Computed values

Task: estimate the r2SCAN+rVV10 result for single Mn atom on free-standing monolayer 1H-WS<sub>2</sub> with one S of the top layer substituted by O (where it lands from below).
Answer: electrons lost by Mn according to Bader charge analysis 0.74 e, m<sub>Hirshfeld</sub>(Mn) 5.33 Bohr magnetons, total spin magnetic moment 5 Bohr magnetons, shortest manganese–sulfur distance 2.52 Å and shortest manganese–tungsten distance 3.23 Å

Task: estimate the r2SCAN meta-GGA result for Mn in an interstitial position in WN (Pm-3m, no. 221).
Answer: QTAIM atomic charge q(Mn) 1.42 e, local magnetic moment on Mn 1.96 Bohr magnetons, relaxation volume 6.8 Å³ and closest Mn-N contact 2.00 Å

Q: What does r2SCAN meta-GGA give for cleavage along a (111) plane doped with Mn at Cu sites in Cu (Fm-3m, no. 225) (4.52 Mn per nm² or 1 per 4 primitive cells of the plane, neutral cell, cut between atomic planes 2.06 Å apart, with Mn on the relaxed surface after cleaving)?
A: The QTAIM atomic charge q(Mn) is 0.66 e, the closest Mn-Cu contact is 2.542 Å, the Mn height above the topmost host atom is 0.28 Å and the local magnetic moment on Mn is 4.03 Bohr magnetons.

Q: What does r2SCAN meta-GGA give for Mn substituting for Sc at the (111) antiphase boundary in Al<sub>3</sub>Sc (Pm-3m, no. 221) (with a shift of 1/2[1-10])?
A: The QTAIM charge of Mn in the site adjacent to the fault plane is -0.10 e, the nearest-neighbour distance of Mn at the site closest to the fault plane is 2.704 Å, the Bader charge of Mn far from the fault is 0.08 e, the nearest-neighbor distance of Mn far from the fault is 2.832 Å and the ΔV<sub>rel</sub> at a site remote from the fault plane is -6.4 Å³.

Task: estimate the r2SCAN meta-GGA result for Mn migration by the vacancy mechanism in Ta2N (P-31m) (on Ta's site, paired with a vacancy of Ta).
Answer: Bader atomic charge of manganese in the transition-state configuration 0.47 e, magnetic moment of Mn at the transition state 2.77 Bohr magnetons, relaxation volume at the saddle point -5.4 Å³, minimum Mn-N distance at the transition state 2.04 Å and minimum Mn-Ta distance at the transition state 2.54 Å

Q: What does r2SCAN+rVV10 give for one Mn atom on free-standing pristine monolayer GaSe (where it lands)?
A: The electrons lost by Mn according to Bader charge analysis is 0.85 e, the m<sub>Hirshfeld</sub>(Mn) is 3.90 Bohr magnetons, the total spin magnetic moment is 3 Bohr magnetons, the shortest manganese–gallium distance is 2.38 Å and the shortest manganese–selenium distance is 2.42 Å.

Q: What does r2SCAN+rVV10 give for lone manganese atom on a free-standing one-layer 1T-PtSe<sub>2</sub> membrane with one missing Se atom in the top face (where it lands from above)?
A: The electrons lost by Mn according to Bader charge analysis is 0.95 e, the m<sub>Hirshfeld</sub>(Mn) is 4.09 Bohr magnetons, the total spin magnetic moment is 3 Bohr magnetons and the shortest manganese–platinum distance is 2.47 Å.

Q: What does r2SCAN meta-GGA give for Mn diffusion via vacancies in Mo<sub>2</sub>N (I4<sub>1</sub>/amd, no. 141) (on Mo's site, paired with a vacancy of Mo)?
A: The Bader atomic charge of manganese in the transition-state configuration is 0.74 e, the magnetic moment of Mn at the transition state is 2.98 Bohr magnetons, the relaxation volume at the saddle point is -0.6 Å³, the minimum Mn-N distance at the transition state is 1.99 Å and the minimum Mn-Mo distance at the transition state is 2.43 Å.